Computed values

Crystal & Symmetry & Case & Functional & Remark & ΔE$_f$ relative to the most stable O site (Zr-rich limit set by E$_f$ = 0 for a native defect) [eV] & ΔE$_f$ relative to the most stable O site (Si-rich limit set by E$_f$ = 0 for a native defect) [eV] & Defect formation energy relative to the lowest-energy O site, with chemical potentials halfway between their extremes [eV] \\
\hline
ZrSi2 & Cmcm & interstitial O next to a vacancy of Zr & RPBE & not checked against measurements & 3.33 & 0.00 & 1.12 \\